First-principles data

At the ωB97M-V//r2SCAN+rVV10 level, the reaction In* + Hhfac(g) → In(hfac)* + H* (on O) at a top In atom (originally bonded to 5 O) on adsorbate-free In2O3(111) (bixbyite) (surface area of 1.78 nm² per cell) (remark: not checked against measurements; a state may be metastable) shows a reaction energy of the ligand's uptake of -2.54 eV. According to RPBE//r2SCAN+rVV10, the reaction Hf(NMe2)* + F* + HNMe2(g) → Hf(NMe2)2* + HF(g) at a top Hf atom (originally bonded to 5 F and 1 O) on amorphous HfO2 with 6.7 F per nm² (1.19 nm² cell) (remark: not checked against measurements; one patch of a glass that a learned potential made; the surface is metastable, as it has a lower form) has a reaction energy of the ligand's uptake of 1.20 eV. According to r2SCAN+rVV10, the reaction Al* + pyridine(g) → Al(py)* (py = pyridine) at a top Al atom (originally bonded to 2 O and 2 F) on amorphous Al2O3 with 7.2 F/nm² (surface area of 1.11 nm² per cell) (remark: not checked against measurements; one patch of a glass that a learned potential made; the surface is metastable, as it has a lower form) has a reaction energy of the ligand's uptake of -1.94 eV. At the RPBE//r2SCAN+rVV10 level, the reaction ZrH* + F* + SiH4(g) → ZrH2* + SiH3F(g) at a top Zr atom (originally bonded to already come out onto the surface, 6.4 Å from its site, and has 6 F) on fluorinated monoclinic ZrO2(-111) surface at a F coverage of 18.0 nm⁻² (rebuilt surface geometry, in-plane cell area 1.33 nm²) (remark: not checked against measurements; includes a rearrangement of the surface; the surface has many rebuilt forms, and lower ones may exist; the surface is metastable, as it has a lower form) shows a reaction energy of the ligand's uptake of 0.41 eV. At the HSE06-D3(BJ)//r2SCAN+rVV10 level, the reaction Al(CH3)2* + F* + Al(CH3)3(g) → Al(CH3)3* + AlF(CH3)2(g) at a top Al atom (originally bonded to 5 F) on amorphous-state AlF3 (surface area of 1.39 nm² per cell) (remark: not checked against measurements; a state may be metastable; one site of one small amorphous model) shows a reaction energy of the ligand's uptake of 0.78 eV. According to rev-vdW-DF2//r2SCAN+rVV10, the reaction Ga(NMe2)* + F* + HNMe2(g) → Ga(NMe2)2* + HF(g) at a top Ga atom (originally bonded to 5 F) on GaF3(01-12) at its fivefold site (2.01 nm² cell) (remark: not checked against measurements; a state may be metastable; a structure isn't fully relaxed; its electronic state is in doubt) has a reaction energy of the ligand's uptake of -0.75 eV. At the ωB97M-V//r2SCAN+rVV10 level, the reaction ZnCl2(PMe3)* + PMe3(g) → ZnCl2(PMe3)2* at a top Zn atom (originally bonded to 3 O) on pristine wurtzite ZnO(10-10) (surface area of 1.34 nm² per cell) (remark: not checked against measurements; a state may be metastable) shows a reaction energy of the ligand's uptake of -1.27 eV. At the rev-vdW-DF2//r2SCAN+rVV10 level, the reaction Zr* + F* + Hacac(g) → Zr(acac)* + HF(g) at a top Zr atom (originally bonded to 6 F) on (100)-oriented β-ZrF4 surface (surface area of 1.54 nm² per cell) (remark: not checked against measurements) shows a reaction energy of the ligand's uptake of -0.87 eV. At the r2SCAN+rVV10 level, the reaction Al(hfac)* + F* + Hhfac(g) → Al(hfac)2* + HF(g) at a top Al atom (originally bonded to 4 F and 2 O) on amorphous-state AlOF (rebuilt surface geometry, in-plane cell area 1.39 nm²) (remark: not checked against measurements; a state may be metastable; one site of one small amorphous model) shows a reaction energy of the ligand's uptake of 0.60 eV. According to rev-vdW-DF2//r2SCAN+rVV10, the reaction Zr(py)* + pyridine(g) → Zr(py)2* (py = pyridine) at the added Zr atom (originally bonded to 6 F) on β-ZrF4(100) bearing one additional ZrF4 unit (surface area of 1.54 nm² per cell) (remark: not checked against measurements; a state may be metastable; crowded by its periodic images) has a reaction energy of the ligand's uptake of -1.19 eV. According to ωB97M-V//r2SCAN+rVV10, the reaction In(HCOO)* + F* + HCOOH(g) → In(HCOO)2* + HF(g) at a top In atom (originally bonded to 6 F) on (01-12) facet of InF3 (surface area of 1.17 nm² per cell) (remark: not checked against measurements; a state may be metastable) has a reaction energy of the ligand's uptake of -0.16 eV. At the RPBE//r2SCAN+rVV10 level, the reaction LaCl* + F* + HCl(g) → LaCl2* + HF(g) at a top La atom (originally bonded to 9 F) on (0001) facet of LaF3 (surface area of 1.33 nm² per cell) (remark: not checked against measurements) shows a reaction energy of the ligand's uptake of 0.11 eV.